First-principles data

formula; symmetry; theory; result
LiDySe2; R-3m, rhombohedral; r²SCAN; "in-plane (ab) hole effective mass 1.9 m0; c-axis hole mass mh,c 0.35 m0"
AgV2(PO4)(P2O7); C2/c; r²SCAN+U; "m*h (2° off [101]) 3.8 m0; m*h (16° off [10−1]) 11 m0; m*h,b 13 m0"
Ga3Cm(BO3)4; R32, rhombohedral; r²SCAN; "in-plane (ab) hole effective mass 4.1 m0; c-axis hole mass mh,c 13 m0"
Rb3K2IO6; C2/m, monoclinic; r²SCAN; "m*h (4° off [101]) 5.3 m0; m*h (4° off [10−1]) 11 m0; m*h,b 37 m0"
K5La4Si4O16F; I-4, tetragonal; r²SCAN; "in-plane (ab) hole effective mass 20 m0; c-axis hole mass mh,c 5.7 m0"
C7H4Ag3O5P; P21/c; r²SCAN+rVV10; "mh* along a 2.0 m0; m*h,b 11 m0; out-of-plane hole effective mass (⊥ ab) 13 m0"
Y3GaSe6; Cmc2_1, orthorhombic; r²SCAN+rVV10; "mh* along a 0.26 m0; c-axis hole mass mh,c 1.0 m0; m*h,b 37 m0"
BaSr2F8; Cm; r²SCAN; "effective mass of holes at 6° to the ab-plane normal 10 m0; m*h,b 17 m0"